Within HSE06 on r2SCAN geometries, an O atom (bonded to 1 In, 1 Ga and 1 Zn; 2.67 Å from the defect) at interstitial H (charge -1; as H on metal; nearest metals In at 1.8 Å, In at 2.1 Å, Zn at 2.5 Å, Ga at 2.5 Å and Zn at 3.2 Å) in amorphous In-Ga-Zn-O (In:Ga:Zn = 4:2:3) (remark: such values missed their lab check; a learned potential made the glass; usually not the lowest form at this charge) is found to have a C_Q (e²qQ/h) of ¹⁷O of 6.11 MHz.
The (11-20) prismatic stacking fault in hexagonal aluminum nitride [P63mc, hexagonal] (fault vector 1/2[1-101], fault spacing 30 Å) was studied in DFT-r2SCAN (remark: not checked against measurements; a shift away from the gap comes only from the repetition), where its calculated bandgap narrowing equals 0.220 eV, its ΔE_VBM (E_VBM minus that of the perfect crystal) equals -0.001 eV and its conduction band minimum relative to that of the pristine bulk equals -0.222 eV.
Within transition-state theory on RPBE//r2SCAN+rVV10, the etch step (*O)SiF3 + CF2(g) → SiF3-CF2-*O (CF2 inserting into the Si-O back bond; once the site has reacted with 1 HF) on hydroxylated α-quartz SiO2(0001) with 9.7 geminal silanols per nm² (surface area of 1.44 nm² per cell) (remark: r2SCAN+rVV10 missed its lab check on barriers; a higher saddle may lie on the way) is found to have a log10(rate/s⁻¹) per free site, from the gas at 1 Torr and 25 °C of -36.7, a log10(rate/s⁻¹) per free site, from the gas at 1 Torr and 250 °C of -21.2 and a log10(rate/s⁻¹) per free site, from the gas at 1 Torr and 600 °C of -12.9.
Pca2₁ HfO2 with La on 3.12% and Ta on 3.12% of the cation sites (zero pressure, single Hf30LaTaO64 SQS realization, uniform (no nucleation or domain walls) switching through the tetragonal phase) was studied in r2SCAN+rVV10 (remark: not checked against measurements), where its energy barrier for polarization reversal equals 76.5 meV per formula unit, its end-point energy difference of the switching path (final minus initial) at fixed dopant arrangement equals -3.8 meV per formula unit and its Ps along c (ΔP/2) equals 53.2 μC cm⁻².
Within ωB97M(2)//PBE0-D3(BJ), the gas-phase reaction TaHCl4 → TaCl3 + HCl (remark: not checked against measurements; a ground state's spin is unsure) is found to have a molar enthalpy of reaction, Δ_rH_m, at 298 K of 236.4 kJ mol⁻¹.
Within r2SCAN on HSE06 geometries, a niobium interstitial in diamond cubic silicon (charge +2, spin 3/2, about Td symmetry, nucleus: Si with 4 Si at 2.36 Å, 9.73 Å from the atom with the most spin, mean of 12 alike) (remark: sensitive to the k-mesh) is found to have an integrated spin magnetization in the atom's Voronoi volume of 0.004 electrons.
Within optB88-vdW//rev-vdW-DF2, the reaction Al(acac)(CH3)* → Al(acac)* + CH3* on Al-terminated RuAl(100) (acac: acetylacetonate) (remark: the same calculation in rev-vdW-DF2 missed its lab check) is found to have an Ea from the adsorbed reactant of 1.66 eV.
Within ωB97M-V//ωB97X-D3(BJ), gaseous Ag(CO) (name: carbonylsilver) is found to have an Ag 5s contribution to the orbital from which the electron is removed in vertical ionisation of 80 %, a C 2p contribution to the orbital from which the electron is removed in vertical ionisation of 6 %, a C 2s contribution to the orbital from which the electron is removed in vertical ionisation of 4 %, an ionized-orbital character not attributable to occupied free-atom shells (vertical ionization) of 7 % and an RMS radius of the vertically ionized orbital of 2.0 Å.
Within optB88-vdW//rev-vdW-DF2, C2H2 adsorbed on the Ru(10-15) surface (remark: the same calculation in rev-vdW-DF2 missed its lab check on binding energies) is found to have a harmonic free energy of adsorption at 10 Pa and 200 °C of -1.92 eV, a harmonic free energy of adsorption at 10 Pa and 300 °C of -1.66 eV and a harmonic free energy of adsorption at 10 Pa and 400 °C of -1.41 eV.
Within HSE06 on r2SCAN geometries, an In atom (neighbours O at 2.04, 2.07, 2.15 and 2.16 Å; nearest metal Ga at 3.10 Å; 2.19 Å from the defect) at an O vacancy (charge +1; the missing O was bonded to 2 In and 1 Ga; nearest metals In at 2.0 Å, In at 2.2 Å, Ga at 2.8 Å, Zn at 3.8 Å and Zn at 4.0 Å) in reduced-density amorphous InGaZnO4 (ρ = 5.53 g cm⁻³) (remark: not checked against measurements; a learned potential made the glass; this method's Ga and In couplings were 30 to 70% too small in two measured radicals; the isotropic part lacks core polarization; this form is never the stable one in HSE06) is found to have an isotropic hyperfine interaction with the indium-115 nucleus of 696 MHz, a ¹¹⁵In hyperfine coupling tensor principal component (smallest in magnitude) of 655 MHz, a ¹¹⁵In hyperfine coupling tensor principal component (intermediate in magnitude) of 662 MHz and a ¹¹⁵In HFCC (largest-magnitude principal component) of 773 MHz.
Within r2SCAN-D4//ωB97X-D3(BJ), the gas-phase dissociation MeNHNH2 → NH2NHCH2 + H (parent molecule: methylhydrazine) (remark: not checked against measurements) is found to have a bond strength (BDE, 0 K) of 3.71 eV.
bulk InAs (F-43m) in which 3.7% of the arsenic sites are occupied by tellurium (impurity density 6.6×10²⁰ cm⁻³) (neutral dopant repeated periodically, cell clamped at the dopant-free r2SCAN+rVV10 lattice, SO coupling ignored) was studied in LAK on r2SCAN geometries (remark: not checked against measurements), where its energy shift of the top of the valence band on doping, with the cores of the host atoms lined up equals -0.058 eV, its valence-band-edge spectral weight after doping equals 99 %, its atom-projected weight of Te at the valence band edge EV equals 2.6 %, its doping-induced conduction band edge shift (aligned at the host cores) equals -0.026 eV, its band-unfolding weight of the CBM state equals 99 % and its Te-projected weight of the conduction-band edge equals 1.1 %.
Within r2SCAN-D4//PBE0-D3(BJ), the gas-phase reaction BCl2(NEtMe) → BHCl2 + MeN=CHMe (remark: not checked against measurements) is found to have a molar enthalpy of reaction, Δ_rH_m, at 298 K of 209.6 kJ mol⁻¹.
Within LAK on r2SCAN geometries, an O atom (bonded to 3 In and 1 Zn at 1.94 to 2.26 Å) in amorphous In-Ga-Zn-O (In:Ga:Zn = 3:1:2) (defect-free, melt-quenched sample 7) (remark: such values missed their lab check; a learned potential made the glass) is found to have a C_Q (e²qQ/h) of ¹⁷O of -2.14 MHz.
a single Cl-for-Mo substitution 3.1 Å under the terminating Si plane of tetragonal MoSi2(112) (Cl displaced from the lattice site after relaxation) was studied in rev-vdW-DF2 (remark: this method missed its lab check on pure metals), where its substitution energy ΔE_sub (Cl source: HCl gas minus 0.5 H2, Mo sink: solid Mo) equals 5.33 eV and its energy of segregation from the corresponding site 5.0 Å deep to this site (negative if favorable) equals -0.94 eV.
Within DFT-HSE06, Te-substitutional Se in freestanding ML 2H-MoTe2 (remark: may be a broken-symmetry spin state; such sites, shapes and spins missed their lab check) is found to have a total magnetic moment (spin only) in charge state -1 of 1 μB.